With r2SCAN, we obtain for interstitial H in zinc-blende GaP [F-43m] (charge +1, C3v symmetry, local vibrational mode: the 4th highest of 4, mostly of atoms other than the defect's H, in a phonon gap) a fractional contribution to the mode kinetic energy from a P neighbour 1.42 Å away from the H of the defect of 0.73, a kinetic energy fraction of the mode localized on a Ga atom near the defect of 0.04, a fractional contribution to the mode kinetic energy from a Ga neighbour 1.87 Å away from the H of the defect of 0.03 and a fraction of the mode's kinetic energy localized on the defect's H atom of 0.02.
Calculations on an O atom (bonded to 2 In and 1 Ga; 3.60 Å from the defect) at an O vacancy holding one H (charge -1; as H on metal; the missing O was bonded to 1 In, 1 Ga and 1 Zn; nearest metals Ga at 1.5 Å, In at 1.8 Å, Zn at 2.1 Å, In at 3.6 Å and In at 3.6 Å) in amorphous oxide with a metal composition of In:Ga:Zn = 2:1:1 with r2SCAN (remark: such values missed their lab check; a learned potential made the glass; it may ionize in a larger cell; metals trap two of the electrons, and in HSE06 such forms are almost never as stable as charge +1) yield a ¹⁷O quadrupole coupling C_Q (eQV_zz/h) of 5.02 MHz and an electric-field-gradient (EFG) asymmetry η of 0.50.
With rev-vdW-DF2, we obtain for the reaction AlI3* → AlI2* + I* on Al-terminated γ-TiAl(110) precovered with 8.8 CH3 per nm² (surface cell area 1.37 nm²) (remark: this method missed its lab check on clean surfaces' barriers; the layer has a lower arrangement that the search missed; the barrier may be too high, as the path starts above the reactants' lowest state; the saddle has no imaginary mode on a rigid slab; the surface itself rearranges; the search may have missed a lower arrangement of the layer; may include a further rebuilding of the surface; the layer is metastable; the clean surface's value is doubtful) an E_TS(covered) − E_TS(clean), both relative to the gas phase of 2.00 eV.
Calculations on inward diffusive transport of hydrogen at the stepped (211)-oriented Rh surface (weakest-bound H adatom, 9.9/nm² coverage (7 per cell), rest still adsorbed on the surface, transfer from the most stable surface site to the most stable site at most 2.15 Å deep, no tunneling correction) with r²SCAN+rVV10 + harmonic transition-state theory on rescaled rev-vdW-DF2 geometries and vibrations (remark: not checked against measurements; the slab may have a lower magnetic state; the saddle leads to a state with another adatom moved) yield a log₁₀[k(200 °C)/s⁻¹] of 4.2, a log₁₀[k(300 °C)/s⁻¹] of 5.7 and a log₁₀[k(400 °C)/s⁻¹] of 6.8.